Simulation summary

We ran DFT-PBEsol on potassium tetrabromoplatinate(II) in P4/mmm (+2% (001) biaxial strain, out-of-plane dimension fixed) (remark: doubtful) and found that its harmonic average of the effective mass of holes over crystal directions is 3.656 m0. When boron nitride in F-43m is calculated with DFT-PBE, the harmonic average of the effective mass of holes over crystal directions is 0.522 m0. When BAlN2 in R-3m is calculated with DFT (r2SCAN), the harmonic average of the effective mass of holes over crystal directions is 0.658 m0. We ran DFT-PBEsol on lithium cyanamide in I4/mmm and found that its harmonic average of the effective mass of holes over crystal directions is 1.108 m0, its Hill shear modulus is 15.35 GPa, its modulus of elasticity (Hill average) is 41.91 GPa, its elastic stiffness constant C11 is 63.28 GPa and its elastic stiffness constant C12 is 31.59 GPa. When NaAgBr2 in P4/mmm is calculated with DFT-PBE, the harmonic average of the effective mass of holes over crystal directions is 0.651 m0 and the ΔE_mix vs. Fm-3m AgBr and Fm-3m NaBr is 0.751 meV/atom. When α-alane (AlH3) (under 10 GPa) is calculated with DFT-PBEsol, the harmonic average of the effective mass of holes over crystal directions is 0.728 m0, the Hill shear modulus is 66.33 GPa, the modulus of elasticity (Hill average) is 156.7 GPa, the elastic stiffness constant C11 is 161.1 GPa and the elastic stiffness constant C12 is 24.81 GPa. When zinc-blende aluminum arsenide in F-43m (under 6 GPa) is calculated with PBE+D3, the harmonic average of the effective mass of holes over crystal directions is 0.262 m0. When Al2PSb in P-4m2 is calculated with LAK, the harmonic average of the effective mass of holes over crystal directions is 0.267 m0. We ran optB86b-vdW on In2AlN3 in I-4m2 and found that its harmonic average of the effective mass of holes over crystal directions is 0.184 m0. When beta-cristobalite SiO2 in I-42d is calculated with DFT-PBEsol, the harmonic average of the effective mass of holes over crystal directions is 3.140 m0. We ran RPBE on zinc-blende CdSe in F-43m (-0.5% biaxial strain in the (001) plane) and found that its harmonic average of the effective mass of holes over crystal directions is 0.168 m0, its energy relative to the unstrained structure is 0.307 meV/atom and its ⟨σ∥⟩ (tension positive) is -0.211 GPa. In experiments on unstrained CdSe (P63mc), the hole mass is 0.6 m_e. We ran DFT (r2SCAN) on cubic perovskite CsHgF3 in Pm-3m (under 10 GPa) (remark: doubtful) and found that its harmonic average of the effective mass of holes over crystal directions is 0.784 m0. We ran DFT-PBE on zinc-blende gallium arsenide in F-43m (-1.5% isotropic strain within the (111) plane) (remark: doubtful: the gap is so narrow that the bands may be inverted) and found that its harmonic average of the effective mass of holes over crystal directions is 0.047 m0. Experimentally, unstrained GaAs (F-43m) has a hole mass of 0.45 m_e (valence band mass). When cubic zinc sulphide (-3% isotropic strain within the (001) plane) is calculated with DFT-PBEsol, the harmonic average of the effective mass of holes over crystal directions is 0.359 m0 and the energy relative to the unstrained structure is 11.83 meV/atom. Experiment gives unstrained ZnS (zincblende, F-43m) a hole mass of 0.59 m_e (300 K). We ran DFT (r2SCAN) on MgO in Fm-3m (+1.5% shear strain between [001] and [110]) and found that its harmonic average of the effective mass of holes over crystal directions is 0.943 m0, its energy relative to the unstrained structure is 1.028 meV/atom and its shearing stress (τ) is 2.381 GPa. We ran LAK on GaInBP3 in P3m1 and found that its harmonic average of the effective mass of holes over crystal directions is 0.298 m0. When scandium borate in R-3c (cell parameters taken from LuBO3) is calculated with vdW-DF-cx (remark: doubtful), the harmonic average of the effective mass of holes over crystal directions is 1.843 m0. When 1T-tin disulfide is calculated with DFT (LDA), the harmonic average of the effective mass of holes over crystal directions is 0.621 m0. When B1 rubidium fluoride (under 1 GPa) is calculated with DFT-PBE (remark: doubtful), the harmonic average of the effective mass of holes over crystal directions is 2.569 m0. We ran WC on antifluorite rubidium selenide (remark: doubtful) and found that its harmonic average of the effective mass of holes over crystal directions is 2.393 m0. When Sr2AsBr in R-3m is calculated with GLLB-SC, the harmonic average of the effective mass of holes over crystal directions is 0.787 m0. We ran DFT-PBE on ScInN2 in R3m and found that its harmonic average of the effective mass of holes over crystal directions is 0.939 m0. When rock-salt barium selenide in Fm-3m is calculated with DFT-PBEsol, the harmonic average of the effective mass of holes over crystal directions is 0.440 m0, the Hill shear modulus is 23.15 GPa, the modulus of elasticity (Hill average) is 58.29 GPa, the elastic stiffness constant C11 is 94.57 GPa and the elastic stiffness constant C12 is 13.16 GPa. We ran DFT (r2SCAN) on B2NP in P-4m2 and found that its harmonic average of the effective mass of holes over crystal directions is 0.310 m0.